According to HSE06 ΔSCF on r2SCAN+rVV10 geometries, a Cl atom (bonded to B) of intact adsorbed BCl3 on amorphous InGaZnO4 surface at a coverage of 6.9 OH per nm² (0.86 nm⁻² coverage) (remark: its lab check passed, but had no case like this; one small patch, and a learned potential made the glass; the surface is metastable, as it has a lower form; a bond of the surface opens) has a Cl 2p3/2 core-level binding energy (CLBE, from the surface's pre-adsorption vacuum level, aligned to one measured peak) of 204.10 eV.